First-principles data

According to r²SCAN, MoCr2Pt8 (C2/m) has a nearest neighbours (Cr–Pt) of 2.67 Å, a nearest neighbours (Pt–Pt) of 2.70 Å and a nearest neighbours (Mo–Pt) of 2.73 Å.

At the r²SCAN level, Pd2Zn3Al2 (C2/m) shows a unscreened plasma energy of free electrons of 6.02 eV, a least unscreened plasma energy over polarisations of 4.83 eV, a lowest plasmon of 15.93 eV, a plasmonic quality −ε1/ε2 at 633 nm of 0.27, a sunlight absorbed by an opaque piece of 36 % and a daylight through a 10 nm film of 22 %.

At the r²SCAN+rVV10 level, monoclinic PdH2Br6 (C2/c) shows a volume of 28 Å³ per atom.

At the r²SCAN+rVV10 shifted to the HSE06 gap level, monoclinic potassium indium bromide K3In4Br8 (C2/m) shows a refractive index at 589 nm (perpendicular to the ab plane) of 2.12, a refractive index at 589 nm (along b) of 2.14 and a refractive index at 589 nm (along a) of 2.17.

At the r²SCAN level, tetragonal FePd6Ga intermetallic (P4/mmm) shows a plasma frequency of 4.57 eV, a rms Fermi velocity of 4.18 ×10⁵ m/s, a resistivity times mean free path of 12.2 ×10⁻¹⁶ Ω m², a lowest plasma frequency of 4.51 eV, a highest plasma frequency of 4.59 eV and a resistivity times mean free path along best axis of 12.0 ×10⁻¹⁶ Ω m².

At the r²SCAN level, monoclinic La3Fe2Al3 intermetallic (C2/m) shows an elastic constant (C11) of 103 GPa, an elastic constant (C12) of 55.2 GPa, an elastic constant (C13) of 3.7 GPa, an elastic constant (C22) of 105 GPa, an elastic constant (C23) of 44.9 GPa and an elastic constant (C33) of 99.4 GPa.

According to r²SCAN, Rb3Sc2F9 (R-3c) has an energy above hull of 35 meV/atom, a cohesive energy of 5.05 eV/atom and a density of 3.67 g/cm³.

At the r²SCAN level, monoclinic MnGe (manganese monogermanide) (C2/m) (remark: metallic, and in good metals electrons carry most of the heat) shows a bulk over shear modulus of 1.50, a longitudinal sound speed of 4.54 km/s, a transverse sound speed of 2.70 km/s, a mean sound speed of 2.99 km/s, a Debye temperature of 352 K and a minimum lattice thermal conductivity of 0.86 W/(m K).

At the r²SCAN level, hexagonal copper gold aluminum oxide CuAuAl2O4 (P-6m2) shows a shear modulus of 82.2 GPa, a Young's modulus of 216 GPa, a Poisson ratio of 0.31, a density of 7.46 g/cm³, a hydrostatic bulk modulus of 187 GPa and a universal anisotropy index of 2.6.

At the r²SCAN level, monoclinic Cu3B2P2O9(HPO4)(OH)2 (Cc) shows a shear modulus of 49.7 GPa, a Young's modulus of 129 GPa, a Poisson ratio of 0.29, a density of 3.64 g/cm³, a hydrostatic bulk modulus of 99.3 GPa and a universal anisotropy index of 0.77.

According to r²SCAN, hexagonal chromium nickel germanide CrNiGe (P-62m) (remark: metallic, and in good metals electrons carry most of the heat) has a bulk over shear modulus of 1.90, a longitudinal sound speed of 5.64 km/s, a transverse sound speed of 3.14 km/s, a mean sound speed of 3.49 km/s, a Debye temperature of 438 K and a minimum lattice thermal conductivity of 1.2 W/(m K).

At the r²SCAN level, tetragonal ScNi2In2 intermetallic (P4/nmm) shows an electrons per atom (filled shells, Sc 3d) of 1.7, a band centre from the Fermi level (filled shells, Sc 3d) of -1.79 eV, an electrons per atom (filled shells, Ni 3d) of 8.9, a band centre from the Fermi level (filled shells, Ni 3d) of -1.67 eV, an electrons per atom (filled shells, In 5s) of 1.2 and a band centre from the Fermi level (filled shells, In 5s) of -6.17 eV.

At the r²SCAN level, tetragonal Y5RuAg4 intermetallic (P4/mmm) shows a permittivity at 633 nm (ε1) of -2.9 and a permittivity at 633 nm (ε2) of 11.

At the r²SCAN level, tetragonal La2FeIn8 intermetallic (P4/mmm) shows a states at the Fermi level per eV per atom of its element (La 5d) of 0.41, a states at the Fermi level per eV per atom of its element (La 4f) of 0.087, a states at the Fermi level per eV per atom of its element (Fe 3d) of 0.74, a states at the Fermi level per eV per atom of its element (In 5s) of 0.046 and a states at the Fermi level per eV per atom of its element (In 5p) of 0.19.

According to r²SCAN+U, tetragonal barium magnesium iron oxide BaMg30FeO32 (P4/mmm) has a magnetisation of 0.074 T.

According to r²SCAN, rhombohedral VMo7 intermetallic (R-3m) has an electrons per atom (filled shells, V 3d) of 3.8, a band centre from the Fermi level (filled shells, V 3d) of -1.88 eV, an electrons per atom (filled shells, Mo 4d) of 5.2 and a band centre from the Fermi level (filled shells, Mo 4d) of -2.83 eV.

At the r²SCAN level, monoclinic nickel platinum boride NiPt3B2 (Pm) shows an electrons per atom (filled shells, Ni 3d) of 8.8, a band centre from the Fermi level (filled shells, Ni 3d) of -1.62 eV, an electrons per atom (filled shells, Pt 5d) of 8.9, a band centre from the Fermi level (filled shells, Pt 5d) of -3.72 eV, an electrons per atom (filled shells, B 2p) of 2.6 and a band centre from the Fermi level (filled shells, B 2p) of -4.98 eV.

At the r²SCAN+rVV10 level, tetragonal rubidium niobium bromide Rb2NbBr6 (I4/mmm) shows an energy above hull of 0.0 meV/atom, a cohesive energy of 3.46 eV/atom and a density of 4.26 g/cm³.

At the r²SCAN level, orthorhombic CaNiAl4 intermetallic (Cmcm) shows a volume of 17 Å³ per atom.

According to r²SCAN, tetragonal La3NpO4Cl4 (P4mm) has an electron density of states mass of 2.7 m_e, an effective density of conduction states at 300 K of 1.1e+20 per cm³, a distance to the next conduction band of its spin of 0.01 eV, a distance to the conduction bottom of the other spin of 0.02 eV, a hole mass of 4.6 m_e and a hole density of states mass of 2.7 m_e.

At the r²SCAN+rVV10 level, C10H18O4Pb (P-1) shows a formation energy of -0.4 eV per atom.

According to r²SCAN+SOC, tetragonal MnNi2Pd intermetallic (P4/mmm) has a magnetic anisotropy constant of -0.35 MJ/m³, a magnetic anisotropy energy of -0.036 meV per magnetic atom and a spin magnetisation of 1.28 T.

According to r²SCAN, tetragonal lithium calcium neptunium sulfide Li2CaNpS4 (I-4m2) has a volume of 21 Å³ per atom.

According to r²SCAN+rVV10, rhombohedral rubidium sodium beryllium chloride RbNa3Be4Cl12 (R32) has a formation energy of -1.9 eV per atom.

At the r²SCAN+U level, Co2V2O5(SeO3)2 (P21/m) shows an electrons per atom (filled shells, Co 3d) of 7.1, a band centre from the valence band top (filled shells, Co 3d) of -2.52 eV, an electrons per atom (filled shells, V 3d) of 2.9, a band centre from the valence band top (filled shells, V 3d) of -4.05 eV, an electrons per atom (filled shells, Se 4p) of 2.0 and a band centre from the valence band top (filled shells, Se 4p) of -5.54 eV.

According to HSE, rhombohedral La7Br12Cl (R-3) has a computed band gap of 0.3 eV.

According to r²SCAN, monoclinic strontium rhodium germanide Sr2RhGe2 (C2/m) has a mean Bader basin volume (Sr) of 20.6 Å³, a mean Bader basin volume (Rh) of 24.4 Å³ and a mean Bader basin volume (Ge) of 29.3 Å³.

According to r²SCAN+rVV10, Na2InSbSe4 (P2/m) has an electron density of states mass of 0.42 m_e, an effective density of conduction states at 300 K of 6.9e+18 per cm³, a distance to the next conduction band of 0.91 eV, a hole mass of 0.69 m_e, a hole density of states mass of 1.6 m_e and an effective density of valence states at 300 K of 5.1e+19 per cm³.

At the r²SCAN+U level, rhombohedral Ni2CoFe3(PO4)6 (R3) shows a states at the Fermi level of 0.40 per eV per atom.

At the r²SCAN level, monoclinic Cr2NiRh6 intermetallic (C2/m) shows an electrons per atom (filled shells, Cr 3d) of 4.9, a band centre from the Fermi level (filled shells, Cr 3d) of -2.36 eV, an electrons per atom (filled shells, Ni 3d) of 8.7, a band centre from the Fermi level (filled shells, Ni 3d) of -2.14 eV, an electrons per atom (filled shells, Rh 4d) of 8.2 and a band centre from the Fermi level (filled shells, Rh 4d) of -3.03 eV.

According to r²SCAN, monoclinic La2NiPdCu intermetallic (P2_1/m) has a permittivity at 633 nm (ε1) of -0.13 and a permittivity at 633 nm (ε2) of 18.

At the r²SCAN level, orthorhombic Y3In intermetallic (Immm) shows an interband ε2 (0.5 eV) of 51, an interband ε2 (0.75 eV) of 45, an interband ε2 (1 eV) of 28, an interband ε2 (1.25 eV) of 19, an interband ε2 (1.5 eV) of 17 and an interband ε2 (2 eV) of 18.